Calculated properties

Compound	Space group	Theory	Volume per atom [A^3/atom]
Li2Hf(BO3)2	P-3	r2SCAN+rVV10	10.6